Simulation summary

Formula & Symmetry & Case & Method & Remark & Result \\
\hline
amorphous SiO$_{2}$ surface with a coverage of 4.1 OH/nm² & - & etch step (*O)2SiF2 + Cl2(g) → (*O)SiClF2 + *OCl (Cl2 breaking the Si-O back bond; once the site has reacted with 1 HF), Si center, neighbors before reaction F (1.57 Å), F (1.58 Å), O (1.61 Å) and O (1.61 Å), scission of the 1.61 Å bond, 1.45 nm² cell & r2SCAN+rVV10 & one patch of a glass that a learned potential made; one site of one small amorphous model; the surface is metastable, as it has a lower form & Si-Cl distance at the transition state (a bond that the reaction forms) 2.75 Å; O-Cl distance at the transition state (a bond that the reaction forms) 1.90 Å; Cl-Cl distance at the transition state (a bond that the reaction breaks) 2.31 Å; Si-O distance at the transition state (a bond that the reaction breaks) 2.98 Å \\
IGZO & No. 10 & Se atom occupying an O lattice site, Ga and Zn ordered in rows, charge +1, spin 1/2, on the O site with 2 Ga and 2 Zn at a mean 2.03 Å, about Cs symmetry, nucleus: O with 1 Zn at 1.94 Å and 3 In at 2.17 to 2.18 Å, 2.96 Å from the atom with the most spin & r2SCAN on HSE06 geometries & this charge is never the stable one; in a test radical the isotropic part was over 25% off the all-electron value & isotropic ¹⁷O hyperfine coupling a -24.6 MHz; axial ¹⁷O hyperfine coupling b (A∥ = a + 2b) -12.7 MHz \\